Calculated properties

When Pd3AgZn12 (space group P4/mmm, tetragonal) is calculated with r2SCAN, the ε″ (interband, 3 eV) is 8.4 and the ε″ (interband, 5 eV) is 5.9.